Simulation summary

1. CrB-type ZrSi, Hf at the Zr position (Hf_Zr), 1/12 substitution: hybrid DFT (HSE06) density of states within about 0.4 eV of the Fermi level 0.263 states/eV per atom
2. TaIr (Pmma): DFT (LDA) density of states within about 0.4 eV of the Fermi level 0.775 states/eV per atom
3. Sc4Hf3TiIr6 (Cm): DFT (r2SCAN) density of states within about 0.4 eV of the Fermi level 0.361 states/eV per atom, energy of mixing from Sc2Hf2Ir3 and Sc2Ti2Ir3 in the R-3m structure 7.226 meV/atom
4. In3CuAgAu (No. 12), neutral Au antisite on the Ag site (Au_Ag), 36-atom supercell: DFT (PBEsol) density of states within about 0.4 eV of the Fermi level 0.338 states/eV per atom
5. Ga3Zr7Hf3Sb3 (No. 189), neutral Hf antisite on the Zr site (Hf_Zr) (15-fold site), 32-atom supercell: hybrid DFT (HSE06) density of states within about 0.4 eV of the Fermi level 0.431 states/eV per atom
6. ordered Mg0.5Zn0.5TiPd2 (No. 166), neutral Pd antisite on the Mg site (Pd_Mg), 32-atom supercell: N12 density of states within about 0.4 eV of the Fermi level 0.920 states/eV per atom
7. Ni3Pt4Co3Fe6 (No. 65), Ir at the Co position (Ir_Co) (next to 8 Fe and 4 Pt), 1/6 substitution: mBEEF density of states within about 0.4 eV of the Fermi level 0.619 states/eV per atom, spin polarisation near the Fermi level -53.06 %, net spin moment of the cell 54.99 μB, largest spin moment on one atom 3.195 μB
8. Zn3NiSc (No. 221): hybrid DFT (HSE06) density of states within about 0.4 eV of the Fermi level 0.431 states/eV per atom
9. YScGe2 (Pmc21), neutral Ge vacancy (next to 2 Ge, 4 Sc and 3 Y), 32-atom cell: hybrid DFT (HSE06) density of states within about 0.4 eV of the Fermi level 0.419 states/eV per atom
10. AlTi2O (No. 194), neutral Ti antisite on the Al site (Ti_Al), 32-atom supercell: DFT (PBEsol) density of states within about 0.4 eV of the Fermi level 0.560 states/eV per atom
11. GaZn2Ir2 (No. 127), Sn at the Zn position (Sn_Zn), 1/12 substitution: DFT (r2SCAN) density of states within about 0.4 eV of the Fermi level 0.291 states/eV per atom
12. ordered Sn0.25Ge0.75Te (No. 38): HISS density of states within about 0.4 eV of the Fermi level 0.159 states/eV per atom
13. Ga3Ir2Ti3 (No. 189): hybrid DFT (HSE06) density of states within about 0.4 eV of the Fermi level 0.255 states/eV per atom
14. BaIr2Sn2 (I4/mmm), neutral Ba vacancy, 25-atom cell: DFT (r2SCAN) density of states within about 0.4 eV of the Fermi level 0.344 states/eV per atom
15. CdSn2Te3 (I4/mmm), Ge substituting for Sn, 1 in 10: DFT (LDA) density of states within about 0.4 eV of the Fermi level 0.226 states/eV per atom
16. Ta4InC2As (P-6m2): r²SCAN+SOC density of states within about 0.4 eV of the Fermi level 0.363 states/eV per atom
17. GaNiMnV (No. 216): DFT (r2SCAN) density of states within about 0.4 eV of the Fermi level 0.886 states/eV per atom
18. ScMgSe2 (No. 164), S at the Se position (S_Se) (next to 3 Mg and 3 Sc), 1/18 substitution: r²SCAN+D3(BJ)-ATM+SOC density of states within about 0.4 eV of the Fermi level 0.338 states/eV per atom
19. Ta2ZrK3O9 (No. 164), neutral Ta vacancy (V_Ta), 30-atom supercell: hybrid DFT (HSE06) density of states within about 0.4 eV of the Fermi level 0.207 states/eV per atom
20. ordered Zr0.75Ti0.25As (No. 156): r²SCAN+SOC density of states within about 0.4 eV of the Fermi level 0.399 states/eV per atom
21. Al2VTi3C2 (No. 164), B at the C position (B_C) (site 2 of 3), dopant: B, 25%: DFT (PBEsol) density of states within about 0.4 eV of the Fermi level 0.464 states/eV per atom
22. AlCu2Ag2 (No. 156): hybrid DFT (HSE06) density of states within about 0.4 eV of the Fermi level 0.226 states/eV per atom
23. Mo2P3 (Amm2): DFT (r2SCAN) density of states within about 0.4 eV of the Fermi level 0.206 states/eV per atom
24. PtRuZr2Ge2 (No. 26): DFT (PBEsol) density of states within about 0.4 eV of the Fermi level 0.593 states/eV per atom, energy of mixing from ZrRuGe and ZrPtGe in the Pnma structure 1.459 meV/atom